DFT results

At the LAK on r2SCAN geometries level, an O vacancy (charge +1; the missing O was bonded to 2 In and 1 Ga; nearest metals In at 1.9 Å, In at 2.2 Å, Ga at 2.9 Å, Ga at 3.2 Å and Zn at 3.2 Å) in amorphous InGaZnO4 with a low mass density of 5.53 g cm⁻³ (remark: not checked against measurements; a learned potential made the glass; this form is never the stable one in HSE06) shows a standard deviation of the whole ESR pattern from In, Ga and H hyperfine splittings of 300.7 mT, a standard deviation of the whole ESR pattern from In, Ga and H hyperfine splittings (without the nucleus that adds most) of 160.8 mT and a participation ratio of the spin (as a share of a cell of about 170 atoms) of 0.050.